Computed values

* (Mg, Sn)-codoped w-GaN with Mg on 8.33% and Sn on 8.33% of cation sites, stress-free, one quasi-random Ga40Mg4Sn4N48 cell, single domain: DFT-HSE06 (remark: the same calculation in r2SCAN+rVV10 missed its lab check) 33 component of the piezoelectric strain tensor d 3.6 pm/V, 31 component of the piezoelectric strain tensor d -1.7 pm/V, 15 component of the piezoelectric strain tensor d -3.5 pm/V, film piezoelectric modulus d33,f under substrate clamping, along c 2.67 pm/V
* beta-trisilicon tetranitride, Pd incorporated on the Si sublattice (PdSi), net spin 2 μB at charge 0 and 3 μB at charge -1: DFT-HSE06 (remark: the spin is unsure; a lower electronic state was found; such values missed their lab check) emission linewidth at 0 K for electron capture by the 0 charge state 0.52 eV, emission FWHM at 0 K for hole capture in charge state -1 0.45 eV
* AlMe2Cl adsorbed on α-cristobalite SiO2(101) with 4.9 NH2 per nm², coverage 0.61 per nm², intact: RPA+rSE@PBEsol//r²SCAN+rVV10 (remark: not checked against measurements; counts from the monomer, though the vapour can be largely dimers; the surface is metastable, as it has a lower form) adsorption energy E_ads (negative = exothermic) -1.72 eV
* clean W(110) surface, F atom (bonded to Si, and to W of the surface; F-Si 1.70 Å, F-surface W 2.22 Å) of intact adsorbed SiF4, coverage 0.88 per nm²: r²SCAN on r²SCAN+rVV10 geometries (remark: partly dissociated, with a bond stretched by over 18%; at best metastable, as a reacted form is lower) ground-state Bader charge of F -0.83 e, Bader charge of F with the core hole (hole charge included) -0.09 e, Bader electrons gained by the adsorbate upon core-hole creation (overestimates the charge transfer) 0.48
* α-ditantalum carbide (P-3m1): optB88-vdW//rev-vdW-DF2 (remark: not checked against measurements) enthalpy of formation at 298 K (harmonic approximation) -0.638 eV atom⁻¹
* amorphous Ga-Zn oxide (Ga:Zn = 5:1), O atom (bonded to 2 Ga and 1 Zn; 3.70 Å from the defect) at an O vacancy (charge 0; the missing O was bonded to 2 Ga and 2 Zn; nearest metals Ga at 1.5 Å, Ga at 1.7 Å, Zn at 2.5 Å, Zn at 2.6 Å and Ga at 3.3 Å): LAK on r²SCAN geometries (remark: such values missed their lab check; a learned potential made the glass) NQCC C_Q for ¹⁷O 4.16 MHz
* the reaction N(CH3)2* → CH3NCH2* + H* on Sc/Si-terminated ScSi(010) (axes c < a < b): harmonic transition-state theory on RPBE//rev-vdW-DF2 (remark: the program warned about an electronic state) log10 of the reverse rate coefficient in s⁻¹ per surface site at 300 °C, for unit coverages of the reacting species 5.2
* gaseous Co(SiH2Cl)CpCl(CO): ωB97X-D3(BJ) molecular dipole moment 4.53 D
* Co (P63/mmc), N trapped at a vacancy, ferromagnetic, vacancies in equilibrium, under 1 bar of N2, if no compound forms: RPBE (remark: not checked against measurements) log10 of the nitrogen solubility (atoms per host atom) at 100 °C -33.5, log10 of the nitrogen solubility (atoms per host atom) at 400 °C -20.2, log10 of the nitrogen solubility (atoms per host atom) at 800 °C -14.0
* H/Si0.5Ge0.5(100)-(2×1) (1 H per dimer atom) + HF (1.6 nm⁻²), recoil ejection of GeH2 from the surface, kick along the outward normal to the group GeH2 as a whole, which has 1 Ge-Ge and 1 Ge-Si bonds to the surface and whose Ge lies 1.34 Å below the highest atom, 1.22 nm² cell at 0 K: DFT-r2SCAN length of its Ge-Ge bond to the surface (before the kick) 2.44 Å, pre-recoil Ge–Si bond distance between the kicked species and the surface 2.40 angstrom, mean Ge-H bond length within the group (before the kick) 1.54 Å, group Bader charge q_Bader before recoil -0.08 e
* GaSb (gallium(III) antimonide), H interstitial defect (H_i), with the pure elements as reservoirs: r²SCAN+rVV10 with HSE06 band edges (remark: an unsure finite-size correction; not checked against measurements) formation energy with the Fermi level at midgap 1.38 eV, most stable charge state with the Fermi level at midgap -1 e
* cubic Al (aluminium) (Fm-3m), cleavage along a (111) plane decorated with H interstitials, 4.84 H per nm² or 1 per 3 primitive cells of the plane, neutral cell, cut between atomic planes 2.30 Å apart: RPBE on rescaled r²SCAN geometries relaxed ΔW_sep per H atom (bulk-to-surface E_seg, negative if embrittling) -0.52 eV, relative change in relaxed work of separation with respect to the pure crystal -25.9 %
* In-site Ga complexed with added H near the boundary between amorphous Al2O3 and the (001) face of bixbyite In2O3, 3.7 Å into the bixbyite In2O3 from interface 1: DFT-HSE06 (remark: one site in one model; not checked against measurements) binding energy (positive if bound) relative to interstitial H 7.3 Å into the bixbyite In2O3 (Fermi level at the VBM of bixbyite In2O3) 0.06 eV, binding energy (positive if bound) relative to interstitial H 7.3 Å into the bixbyite In2O3 (Fermi level at mid-gap of bixbyite In2O3) 0.06 eV, binding energy (positive if bound) relative to interstitial H 7.3 Å into the bixbyite In2O3 (Fermi level at the CBM of bixbyite In2O3) 0.06 eV
* β-gallium sesquioxide (C2/m), N–vacancy defect pair (NO–VGa), charge -1, spin 1/2, on the Ga site with 4 O at a mean 1.84 Å and the O site with 3 Ga at a mean 1.87 Å, about C1 symmetry, nucleus: N with 1 O at 1.34 Å and 2 Ga at 1.93 to 2.12 Å, part of the defect and with the most spin: PBEsol on HSE06 geometries (remark: this charge is never the stable one) isotropic ¹⁴N hfcc 19.2 MHz, nitrogen-14 anisotropic hyperfine parameter (A∥ − a)/2 30.6 MHz, ¹⁴N NQCC -4.13 MHz, integrated spin magnetization in the atom's Voronoi volume 0.601 electrons
* clean Cu(110) surface, full inhibitor layer of butanethiol (bound by BuSH → C4H9S* + ½ H2), 1.08 nm² cell, 5.6 molecules per nm²: r²SCAN+rVV10 (remark: this method missed its lab check on layers' densities and losses) average reaction energy per molecule -1.83 eV, reaction energy of re-inserting the least stable molecule into the layer -1.85 eV
* a-InGaZnO4 (low density, 5.53 g/cc), O atom (bonded to 1 Ga and 2 Zn; 3.72 Å from the defect) at interstitial H (charge +1; as a hydroxyl; nearest metals In at 2.6 Å, In at 2.6 Å, Zn at 2.8 Å, Ga at 3.0 Å and Ga at 3.0 Å): HSE06 on r²SCAN geometries (remark: such values missed their lab check; a learned potential made the glass) NQCC C_Q for ¹⁷O 5.52 MHz
* amorphous InZnO_x (In/Zn = 1/2), O atom (bonded to 4 Zn; 2.69 Å from the defect) at interstitial H (charge -1; as H on metal; nearest metals Zn at 1.6 Å, In at 1.9 Å, Zn at 2.7 Å, Zn at 2.8 Å and Zn at 2.8 Å): DFT-r2SCAN (remark: such values missed their lab check; a learned potential made the glass; the structure isn't a minimum in HSE06; usually not the lowest form at this charge) NQCC C_Q for ¹⁷O 2.16 MHz, asymmetry η_Q of the quadrupole coupling tensor 0.29
* gas-phase reaction GaMe2(OEt) → GaHMe2 + MeCHO: r²SCAN-D4//PBE0-D3(BJ) (remark: not checked against measurements; the saddle lies below the separated products) one-step enthalpic barrier at 298 K 114.1 kJ/mol
* aqueous cleavage of the Si-Si bond of SiH-Si across the dimer of a nine-atom cage cut from Si(100) and capped with H (a cluster model of silicon) by HF, 3 further explicit waters, etchant at 1 mol/L, direct path with no adduct: ωB97M-V/SMD//B3LYP-D4 (remark: this method missed its lab check) ΔG of the reactant complex vs. separated reactants (25 °C) 27.4 kJ/mol, G(intermediate) − G(separated reactants) at 25 °C (bond broken, new group on the center) 86.8 kJ/mol, G_rel of the product complex (25 °C, reference: infinitely separated reactants) -46.4 kJ/mol
* 4H-carborundum (P6_3mc), Bi incorporated on the C sublattice (BiC), 4H polytype, hexagonal (h) C site, charge +1: DFT-PBEsol (remark: from a small supercell, whose images affect the defect strongly) Bi–Si distance to the 3 nearest Si neighbors 2.34 angstrom, Bi–Si bond-stretching stiffness for each of the 3 Si atoms closest to Bi 17.7 eV/Å², distance between Bi and its 4th closest Si neighbour 2.36 angstrom, Bi–Si stretching force constant for the 4th nearest Si atom 16.0 eV/Å²
* AlCl3 adsorbate on a hydroxylated monoclinic ZrO2(001) surface with a bridging OH coverage of 7.5 per nm², coverage 0.93 per nm², intact: RPBE-D3//r²SCAN+rVV10 (remark: not checked against measurements; counts from the monomer, though the vapour can be largely dimers) adsorption energy E_ads (negative = exothermic) -2.10 eV
* H interstitial defect in the vicinity of the nitrided SiO2/4H-SiC{0001} polar-face interface, 1.5 Å into the amorphous SiO2 from interface 1, the Si face, (0001), of 4H-SiC against nitrided SiO2, bonded to 1 C at charge +2, bonded to 1 C at charge -1: DFT-HSE06 (remark: one site in one model; this method missed its lab check) C-13 Fermi contact hyperfine constant A_iso of the most spin-polarized atom, charge state +2 71.3 MHz
* α-aluminum(III) oxide, N–N defect pair (NO–NO), charge +1, spin 1/2, about C1 symmetry, nucleus: Al with 4 O at 1.76 to 2.22 Å and 2 N at 1.86 to 2.05 Å, 2.05 Å from the atom with the most spin: PBEsol on HSE06 geometries integrated spin magnetization in the atom's Voronoi volume 0.028 electrons
* HfO2 (Pca21), interstitial K: DFT-HSE06 (remark: the carriers may be the host's own; a lower state may be missing; this method missed its lab check on levels) emission FWHM at room temperature for hole capture in charge state 0 0.71 eV